{"formula": "zircon-type hafnium orthosilicate", "case": "As-for-Hf substitution", "xc": "r²SCAN with HSE06 band edges", "remark": "this method missed its lab check", "highest stable charge [e]": 1, "lowest stable charge [e]": -3}
{"formula": "2H-molybdenum(IV) sulfide", "case": "Mg at an interstitial site", "xc": "DD-RSH-CAM", "remark": "a further charge may be stable; a lower state may be missing; this method missed its lab check", "highest stable charge [e]": 2, "lowest stable charge [e]": 0.00}
{"formula": "B3 aluminium antimonide", "case": "Ta at an interstitial site", "xc": "r²SCAN+rVV10 with HSE06 band edges", "remark": "a lower state may be missing", "highest stable charge [e]": 2, "lowest stable charge [e]": -1}
{"formula": "an adatom of Ni on free-standing monolayer 1T-PtSe2", "xc": "HSE06 hybrid DFT", "highest stable charge [e]": 1, "lowest stable charge [e]": -1}
{"formula": "monoclinic tetraboron carbide", "sg": "Cm", "case": "Fe at an interstitial site", "xc": "HSE06 hybrid DFT", "remark": "a lower state may be missing; this method missed its lab check", "highest stable charge [e]": 2}
{"formula": "zinc-blende gallium(III) arsenide", "sg": "F4̄3m", "case": "H-for-As substitution", "xc": "HSE06 hybrid DFT", "highest stable charge [e]": 2}
{"formula": "zinc-blende indium(III) antimonide", "sg": "F4̄3m", "case": "Cr at an interstitial site", "xc": "DD-RSH-CAM", "remark": "a lower state may be missing; a further charge may be stable; this method missed its lab check", "highest stable charge [e]": 1, "lowest stable charge [e]": 0.00}
{"formula": "rutile titania", "sg": "P4₂/mnm", "case": "Si-for-Ti substitution", "xc": "HSE06 hybrid DFT", "highest stable charge [e]": 2, "lowest stable charge [e]": 0.00}
{"formula": "cubic calcium difluoride", "case": "As-for-F substitution", "xc": "DD-RSH-CAM", "remark": "a lower state may be missing; the carriers may be the host's own; a charge may not be stable; a further charge may be stable", "highest stable charge [e]": 6}
{"formula": "t-tellurium", "case": "substitutional Br impurity", "xc": "r²SCAN+rVV10 with HSE06 band edges", "remark": "this method missed its lab check", "highest stable charge [e]": 1}
{"formula": "tetragonal GeSi₃", "sg": "P4̄m2", "case": "Al-for-Si substitution, an ordered alloy, on the 2g site with 2 Si + 2 Ge neighbours at a mean 2.38 Å", "xc": "r²SCAN with HSE06 band edges", "remark": "this method missed its lab check", "highest stable charge [e]": 0.00, "lowest stable charge [e]": -1}
{"formula": "rutile stannic oxide", "case": "S-for-O substitution", "xc": "r²SCAN with HSE06 band edges", "remark": "a further charge may be stable", "highest stable charge [e]": 6, "lowest stable charge [e]": 0.00}
{"formula": "argutite (germanium oxide)", "case": "C-for-O substitution", "xc": "DD-RSH-CAM", "remark": "a further charge may be stable", "highest stable charge [e]": 0.00, "lowest stable charge [e]": -1}
{"formula": "alpha-germanium monotelluride", "sg": "R3m", "case": "C at an interstitial site", "xc": "HSE06 hybrid DFT", "remark": "a lower state may be missing; this method missed its lab check", "highest stable charge [e]": 0.00, "lowest stable charge [e]": -2}
{"formula": "cristobalite-like germanium(IV) selenide", "sg": "I4̄2d", "case": "Zn-for-Ge substitution", "xc": "HSE06 hybrid DFT", "remark": "a further charge may be stable", "highest stable charge [e]": 0.00, "lowest stable charge [e]": -2}
{"formula": "α-arsenic(III) telluride", "case": "Si at an interstitial site", "xc": "DD-RSH-CAM", "remark": "a lower state may be missing; a further charge may be stable; this method missed its lab check", "highest stable charge [e]": 2}